1. Ta2Cd6SnC in R-3m: DFT (PBEsol) density ρ 10.10 g/cm³, total DOS at the Fermi energy 0.38 per eV per atom
2. SrHgSn in P63mc: r2SCAN meta-GGA density ρ 7.71 g/cm³, decomposition energy (negative if stable) -33 meV atom⁻¹, crystal binding energy relative to isolated atoms 2.47 eV per atom, total DOS at the Fermi energy 0.08 per eV per atom
3. Pd5CdP in P4/mmm: r2SCAN meta-GGA density ρ 10.35 g/cm³, decomposition energy (negative if stable) -44 meV atom⁻¹, crystal binding energy relative to isolated atoms 4.06 eV per atom, total DOS at the Fermi energy 0.30 per eV per atom
4. YbGa3 in Pm-3m: r2SCAN meta-GGA density ρ 8.63 g/cm³, decomposition energy (negative if stable) 32 meV atom⁻¹, crystal binding energy relative to isolated atoms 3.12 eV per atom, total DOS at the Fermi energy 0.37 per eV per atom